Calculated properties

ordered Si2.5Ge0.5N4 [Pm], neutral fluorine interstitial, 28-atom simulation cell / GGA-PBE (remark: doubtful) / M_tot per cell: 0.002 μB / largest on-site spin moment: 0.000 μB
delafossite CuLaO2, neutral interstitial copper, -1.5% biaxial epitaxial strain on (0001) (ordered-phase indexing), 28-atom simulation cell / GGA-PBE / M_tot per cell: 1 μB / largest on-site spin moment: 0.098 μB